{"formula": "tantalum digermanide (10-11) [P6₂22] deposited on aluminum nitride (11-20) [P6₃mc]", "xc": "r2SCAN+rVV10 with HSE06 band edges", "remark": "this method failed a lab check: a barrier's change between two metals on one substrate", "electron Schottky barrier [eV]": 2.55, "hole Schottky barrier [eV]": 3.09}
{"formula": "dinickel boride (101) [I4/mcm] deposited on gallium nitride (10-10) [P6₃mc]", "xc": "r2SCAN+rVV10", "remark": "this method failed a lab check: work of separation", "interfacial work of separation [J/m2]": 2.51}
{"formula": "MnGa(110) [P4/mmm] deposited on aluminum phosphide (110) [F-43m], lattice match 2", "xc": "r2SCAN+rVV10", "minimum interfacial distance [Å]": 2.34, "dipole-induced potential shift at the interface [eV]": -0.180}
{"formula": "a-Sr₂Y₂O₅/4H-SiC insulator-semiconductor interface", "xc": "r2SCAN with hybrid band edges", "remark": "a learned potential made the glass", "valence band offset (barrier for holes from the semiconductor into the insulator) [eV]": 2.11}
{"formula": "magnesium oxide (100) [Fm-3m] deposited on neodymium oxybromide (001) [P4/nmm]", "xc": "r2SCAN+rVV10", "interfacial work of separation [J/m2]": 0.291, "minimum interfacial distance [Å]": 3.13, "dipole-induced potential shift at the interface [eV]": 0.174}
{"formula": "R-3m Sb(0001) on F-43m ZnS(110)", "xc": "r2SCAN+rVV10 with HSE06 band edges", "remark": "this method failed a lab check: a barrier's change between two metals on one substrate", "electron Schottky barrier [eV]": 1.47, "hole Schottky barrier [eV]": 1.93}
{"formula": "aluminum(100) [Fm-3m] deposited on potassium tetrachloroplatinate (111) [P4/mmm]", "xc": "r2SCAN+rVV10", "remark": "this method failed a lab check: work of separation", "interfacial work of separation [J/m2]": 0.686}
{"formula": "zirconium nitride on top of boron arsenide (110)", "xc": "r2SCAN meta-GGA", "interfacial energy per unit area (γ_int) [J/m2]": 1.59}